First-principles data

LaAsO4 (I41/amd), temperature: 300; r²SCAN; maximum directional lattice thermal conductivity at room temperature from the Boltzmann transport equation with r2SCAN: 11.74 W/m·K; κL (avg., isotopically pure, 300 K, r2SCAN-BTE): 9.19 W/m·K; τ_4ph⁻¹/τ_tot⁻¹ for heat-carrying modes (r2SCAN-BTE, T = 300 K): 6.0 %; cutoff MFP giving half of the total lattice thermal conductivity at room temperature by the BTE with the r2SCAN meta-GGA: 31.7 nm; lattice thermal conductivity along the a axis at room temperature from the Boltzmann transport equation with r2SCAN: 7.90 W/m·K; lattice thermal conductivity along the b axis at room temperature (BTE, r2SCAN): 7.90 W/m·K